Sr2Ir3PdGa4 (space group P-4m2)
functional: r²SCAN
average Sr Bader charge: 1.42 e
average Ir Bader charge: -1.32 e
average Pd Bader charge: -0.59 e
average Ga Bader charge: 0.43 e

ordered RbBr0.625Cl0.375 (space group R-3m, no. 166)
functional: HSE
calculated VBM–CBM gap: 5.66 eV

SrZnCl4 (space group I4_1/a, no. 88)
functional: r2SCAN+rVV10
electron effective mass m*: 0.44 m0

C16H24MnN6O10S4 (space group P-1, no. 2)
functional: r2SCAN+rVV10
formation energy: -0.44 eV per atom

ordered RhGa0.5Al0.5 (space group P4/mmm, no. 123)
functional: r²SCAN
EFG V_zz (Al): 0.31 ×10²¹ V/m²
aluminum electric field gradient (EFG) asymmetry parameter: 0.00
magnitude of e²qQ/h at the Al site: 1.11 MHz
highest-frequency Al NQR line: 0.333 MHz

K3Na2SnBi3 (space group Ibca, no. 73)
functional: r2SCAN+rVV10
atomic volume: 35.8 Å³/atom

Y4Ni4Ga (space group C2/m)
functional: r²SCAN
real part of the relative permittivity at 633 nm: -3.2
imaginary permittivity ε″ at 633 nm: 19

CsNa2AgCl4 (space group Cmcm, no. 63)
functional: r2SCAN+rVV10
electron effective mass m_n* (density of states): 0.46 m0
effective density of states at the conduction band edge at 300 K: 7.7e+18 cm⁻³
energy separation to the next conduction band: 0.50 eV
effective mass (holes): 3.4 m0
density of states effective mass of holes: 7.8 m0
hole effective density of states (Nv) at 300 K: 5.5e+20 cm⁻³

Ca2Pt6AsP (space group Pmmn)
functional: r²SCAN
worst-axis ρ_0λ: 24.8 ×10⁻¹⁶ Ω m²

Ba2InBiAs (space group P2_1/m, no. 11)
functional: r2SCAN+rVV10
centre of gravity of the occupied As 4p states with respect to the Fermi energy: -2.01 eV

LaAc(AsO4)2 (space group I-4m2, no. 119)
functional: r²SCAN
electron occupation of the 5d subshell per lanthanum atom: 1.0
La 5d-band center vs. VBM (occupied states): -2.47 eV
electron occupation of the 4f subshell per lanthanum atom: 0.2
La 4f-band center vs. VBM (occupied states): -1.50 eV
electron occupation of the 6d subshell per actinium atom: 1.0
Ac 6d-band center vs. VBM (occupied states): -2.46 eV

YAg3Sc2Se6 (space group C2/m, no. 12)
functional: HSE
calculated minimum direct band gap: 2.32 eV
calculated E_g (with SOC): 1.98 eV